Calculations on the etch step (*Ge)SiI3 → *GeI + SiI2(g) (SiI2 leaving) on Ge(111), with one H on each top Ge atom (1.25 nm² cell) with r2SCAN+rVV10 yield a change in the cell's outward dipole (after the step, with any gaseous product gone, from the surface before the step) of -0.03 e Å.